First-principles data

* a-InGaZnO₄ obtained at a quenching rate of 3 K ps⁻¹, Zn atom (bonded to 4 O; 2.65 Å from the defect) at interstitial H (charge +1; as a hydroxyl; nearest metals Ga at 2.4 Å, In at 2.6 Å, Zn at 2.7 Å, Zn at 2.7 Å and Ga at 2.9 Å): LAK on r2SCAN geometries (remark: such values missed their lab check; a learned potential made the glass) quadrupole coupling C_Q of ⁶⁷Zn -15.0 MHz